First-principles data

Task: estimate the HSE06 result for Cs4Tl2Rh2BrCl11 (space group P4mm) (far pair).
Answer: unit-cell edge length a 10.80 Å, lattice parameter c 10.94 Å and minimum Br–Br separation 4.926 Å

Task: estimate the r²SCAN result for Hf₄GeC₂P (space group P-6m2).
Answer: unit-cell edge length a 3.363 Å, lattice parameter c 12.67 Å, crystallographic density D_x 11.26 g/cc, mean distance to the closest neighbouring atom 2.411 Å and shortest nearest-neighbor distance 2.294 Å

Q: What does r²SCAN give for a substitutional S impurity at the P site (site 5 of 5) in ordered InP₀.₆₂₅As₀.₃₇₅ (space group P3m1) (substitution level 1/15)?
A: The unit-cell edge length a is 4.243 Å, the lattice parameter c is 27.63 Å, the average bond length at the dopant site (4 nearest neighbors) is 2.662 Å and the per-atom volume change ΔV/V_0 is 0.682 %.

Task: estimate the r²SCAN result for TaRu2Ge (space group I4/mmm).
Answer: unit-cell edge length a 4.150 Å, lattice parameter c 6.808 Å, crystallographic density D_x 12.91 g/cc, mean distance to the closest neighbouring atom 2.684 Å and shortest nearest-neighbor distance 2.684 Å

Q: What does r²SCAN give for a substitutional Te impurity at the Se site in Ni₃InSnSe₂ (space group R-3m) (substitution level 1/8)?
A: The unit-cell edge length a is 5.455 Å, the lattice parameter c is 14.13 Å, the average bond length at the dopant site (3 nearest neighbors) is 2.428 Å and the per-atom volume change ΔV/V_0 is 1.491 %.

Task: estimate the PBEsol result for a substitutional Sn impurity at the Sb site in MgAuSb (space group I-4m2) (biaxial ε_∥ = -2% on (001), 12.5% Sn).
Answer: unit-cell edge length a 4.470 Å, lattice parameter c 6.584 Å, average bond length at the dopant site (4 nearest neighbors) 2.749 Å and per-atom volume change ΔV/V_0 -0.615 %

Q: What does r²SCAN give for a substitutional Br impurity at the Se site (next to 1 Ag, 2 Al and 1 Sn) in AgAlSnSe₄ (space group Imma) (substitution level 1/16)?
A: The unit-cell edge length a is 7.736 Å, the unit-cell parameter b is 7.939 Å, the lattice parameter c is 11.17 Å, the average bond length at the dopant site (4 nearest neighbors) is 2.889 Å and the per-atom volume change ΔV/V_0 is 1.596 %.

Q: What does r²SCAN give for a substitutional S impurity at the N site (site 2 of 2) in Hf₈CN₄ (space group R-3m) (substitution level 1/8)?
A: The unit-cell edge length a is 6.479 Å, the lattice parameter c is 15.90 Å, the average bond length at the dopant site (6 nearest neighbors) is 2.414 Å and the per-atom volume change ΔV/V_0 is 2.906 %.

Q: What does HSE06 give for a substitutional Br impurity at the Cl site (next to 1 Mn) in Fr₂MnCl₄ (space group I4/mmm) (substitution level 1/16)?
A: The unit-cell edge length a is 5.230 Å, the lattice parameter c is 17.45 Å, the average nearest-neighbor distance at the doped site is 2.692 Å and the per-atom volume change ΔV/V_0 is 0.924 %.

Q: What does r²SCAN give for Zn substituting for Cu in Cs4Cu2SbBi (space group Amm2) (12.5% Zn)?
A: The unit-cell edge length a is 7.048 Å, the unit-cell parameter b is 11.87 Å, the lattice parameter c is 8.004 Å, the average bond length at the dopant site (2 nearest neighbors) is 2.539 Å and the per-atom volume change ΔV/V_0 is 0.678 %.

Q: What does r²SCAN give for a substitutional Ni impurity at the Zn site (8-fold site) in Ca₅Zn₃ (space group Fmmm) (substitution level 1/12)?
A: The unit-cell edge length a is 10.93 Å, the unit-cell parameter b is 10.94 Å, the lattice parameter c is 15.52 Å, the average bond length at the dopant site (8 nearest neighbors) is 3.147 Å and the per-atom volume change ΔV/V_0 is -1.494 %.

Q: What does r²SCAN give for Ti₂WNi (space group Cmmm) (remark: doubtful: the cells may be in different spin or electronic states, so their differences needn't come from the stated change)?
A: The unit-cell edge length a is 4.406 Å, the unit-cell parameter b is 4.400 Å, the lattice parameter c is 6.064 Å and the crystallographic density D_x is 9.555 g/cc.

Q: What does r²SCAN give for ZrIn6 (space group Fm-3m)?
A: The unit-cell edge length a is 8.895 Å.

Task: estimate the r²SCAN result for a substitutional Ru impurity at the Ir site (next to 2 Fe, 8 Ir and 2 Pt) in FeIr₆Pt (space group P4/mmm) (substitution level 1/24) (remark: doubtful).
Answer: unit-cell edge length a 3.842 Å, lattice parameter c 7.649 Å, average bond length at the dopant site (12 nearest neighbors) 2.703 Å and per-atom volume change ΔV/V_0 -0.163 %

Q: What does r²SCAN give for Sn7Si5 (space group Pm)?
A: The unit-cell edge length a is 7.481 Å, the unit-cell parameter b is 4.317 Å and the lattice parameter c is 10.52 Å.

Q: What does r²SCAN give for a substitutional Cu impurity at the Zn site in ordered Hg₀.₅Zn₀.₅S (space group Pmc2₁) (substitution level 1/8)?
A: The unit-cell edge length a is 3.943 Å, the unit-cell parameter b is 6.912 Å, the lattice parameter c is 6.568 Å, the average bond length at the dopant site (4 nearest neighbors) is 2.289 Å and the per-atom volume change ΔV/V_0 is -0.766 %.